Calculated properties

Compound, Space group, Case, Method, Remark, Result
Ti4Co3IrSb4, P-43m, -, mBJ, -, optical transition energy (median) 2.929 eV
indium orthoniobate (InNbO4), C2/c, -, r2SCAN, -, optical transition energy (median) 7.777 eV
ordered Cd0.25Mg0.75O, Pmm2, -, r2SCAN, -, optical transition energy (median) 8.718 eV
cubic antiperovskite Ca3GeO, Pm-3m, pressure: 4 GPa, r2SCAN, -, optical transition energy (median) 2.302 eV
CsKTeF6, P312, -, PBEsol, -, optical transition energy (median) 8.435 eV
B8 baria, -, "-2.4% (11-20) biaxial strain, out-of-plane dimension fixed", G0W0+BSE, -, optical transition energy (median) 7.346 eV
chalcopyrite-type CuPN2, -, -2.4% biaxial strain parallel to (001), PBEsol, -, optical transition energy (median) 7.071 eV; elastic strain energy 11.52 meV atom⁻¹; avg. in-plane stress (+ = tension) -7.706 GPa
PbGe3Te4, Pm, -, r2SCAN, "doubtful: the cells may differ in a second way, such as a distortion that only some of them made, so their differences needn't come from the stated change", optical transition energy (median) 2.279 eV
Ba4PbSeI2, P2/m, -4.5% biaxial strain parallel to (001), TASK, -, optical transition energy (median) 3.710 eV
tetragonal BIT, -, pressure: 5 GPa, PBEsol, -, optical transition energy (median) 5.503 eV
AgAuSiSSe2, P21, -, r2SCAN, "doubtful: the cells may differ in a second way, such as a distortion that only some of them made, so their differences needn't come from the stated change", optical transition energy (median) 5.189 eV
stannite CZGeS, I-42m, +3% [001]/[100] shear strain, PBEsol, -, optical transition energy (median) 4.246 eV; elastic strain energy 2.567 meV atom⁻¹; τ 1.501 GPa
Au2ZnSiS2Te2, C2, -, r2SCAN, -, optical transition energy (median) 4.419 eV
HfPtS3Te, P3m1, +1.5% uniaxial strain along [0001], r2SCAN+rVV10, -, optical transition energy (median) 3.122 eV; elastic strain energy 0.360 meV atom⁻¹; uniaxial normal stress (compression negative) 0.413 GPa
Pb6S2SeTe3, C2/m, -0.75% biaxial strain parallel to (001), r2SCAN, -, optical transition energy (median) 2.611 eV; elastic strain energy 0.805 meV atom⁻¹; avg. in-plane stress (+ = tension) -0.561 GPa
CsTaSb2O8, C2/m, -, r2SCAN, -, optical transition energy (median) 8.037 eV